DFT results

Compound; Symmetry; Method; Result
NiAgZn2; R-3m; r²SCAN; "Im ε_inter at ħω = 0.5 eV 44; Im ε_inter at ħω = 0.75 eV 39; Im ε_inter at ħω = 1 eV 29; Im ε_inter at ħω = 1.25 eV 19; Im ε_inter at ħω = 1.5 eV 14; Im ε_inter at ħω = 2 eV 12"
TiNb3N4; Pm-3m; r²SCAN; "Im ε_inter at ħω = 0.5 eV 37; Im ε_inter at ħω = 0.75 eV 18; Im ε_inter at ħω = 1 eV 10; Im ε_inter at ħω = 1.25 eV 7.2; Im ε_inter at ħω = 1.5 eV 5.9; Im ε_inter at ħω = 2 eV 4.0"
SrPtTe; P6_3/mmc; r²SCAN+rVV10; "Im ε_inter at ħω = 0.5 eV 8.5; Im ε_inter at ħω = 0.75 eV 9.9; Im ε_inter at ħω = 1 eV 9.5; Im ε_inter at ħω = 1.25 eV 6.5; Im ε_inter at ħω = 1.5 eV 5.3; Im ε_inter at ħω = 2 eV 16"
Y3Zn2Ga9; Immm; r²SCAN; "Im ε_inter at ħω = 0.5 eV 81; Im ε_inter at ħω = 0.75 eV 64; Im ε_inter at ħω = 1 eV 53; Im ε_inter at ħω = 1.25 eV 46; Im ε_inter at ħω = 1.5 eV 36; Im ε_inter at ħω = 2 eV 29"
Ca2IrN2; I4/mmm; r²SCAN; "Im ε_inter at ħω = 3 eV 8.3; Im ε_inter at ħω = 5 eV 3.2"
Co3Si; Fm-3m; r²SCAN; "Im ε_inter at ħω = 3 eV 10; Im ε_inter at ħω = 5 eV 6.8"
ScIr4Ge2; P4_2/mnm; r²SCAN; "Im ε_inter at ħω = 0.5 eV 30; Im ε_inter at ħω = 0.75 eV 28; Im ε_inter at ħω = 1 eV 22; Im ε_inter at ħω = 1.25 eV 31; Im ε_inter at ħω = 1.5 eV 30; Im ε_inter at ħω = 2 eV 28"
Zr4CuGa3; Pmm2; r²SCAN; "Im ε_inter at ħω = 0.5 eV 52; Im ε_inter at ħω = 0.75 eV 38; Im ε_inter at ħω = 1 eV 31; Im ε_inter at ħω = 1.25 eV 20; Im ε_inter at ħω = 1.5 eV 19; Im ε_inter at ħω = 2 eV 10"
Hf2WNi; P4/mmm; r²SCAN; "Im ε_inter at ħω = 3 eV 15; Im ε_inter at ħω = 5 eV 14"
CaPd3P; P4/nmm; r²SCAN; "Im ε_inter at ħω = 3 eV 11; Im ε_inter at ħω = 5 eV 4.7"
Mg2Ag2Zn15; R-3m; r²SCAN; "Im ε_inter at ħω = 3 eV 11; Im ε_inter at ħω = 5 eV 2.4"
K2PtPaO6; Fm-3m; r²SCAN; "Im ε_inter at ħω = 0.5 eV 0.08; Im ε_inter at ħω = 0.75 eV 0.15; Im ε_inter at ħω = 1 eV 0.80; Im ε_inter at ħω = 1.25 eV 0.67; Im ε_inter at ħω = 1.5 eV 0.65; Im ε_inter at ħω = 2 eV 0.19"